r²SCAN+rVV10 predicts that one Cu atom on free-standing pristine monolayer 1T-ZrS2 (where it lands) has a QTAIM charge of Cu of 0.48 e, a shortest copper–sulfur distance of 2.20 Å and a shortest copper–zirconium distance of 2.93 Å.
r²SCAN on r²SCAN+rVV10 geometries gives a surface Cu atom (bonded to 7 Cu; level with the surface's top heavy atom; one of 12 alike) of clean Cu(110) a ground-state Bader charge of Cu of -0.01 e and a Bader charge of Cu with the core hole (hole charge included) of 0.42 e.
DFT-r2SCAN gives brittle cleavage along a (111) sheet of Cu solutes occupying Al lattice sites in Al (Fm-3m) (copper sheet concentration 3.63/nm², equivalent to 1 in every 4 primitive planar cells, neutral supercell, to be split at an interlayer distance of 2.30 Å, Cu in the still intact crystal) a q_Bader(Cu) of -0.78 e, a closest Cu-Al contact of 2.751 Å and an out-of-plane expansion at the sheet of -0.12 Å.
DFT-r2SCAN predicts that copper diffusion by exchange with a vacancy in W (Pm-3n) (on the W sublattice, in a pair with one W vacancy) has a Bader charge on Cu at the saddle point of -0.31 e, a Cu magnetic moment at the saddle point of 0.0 μ_B, a relaxation volume ΔV_rel at the transition state of -9.7 Å^3 and a shortest Cu–W separation in the transition-state geometry of 2.52 Å.